Computed values

compound, space group, theory, ρ(300 K) [μΩ-cm]
Li2HgAl, F-43m, PBEsol, 7.1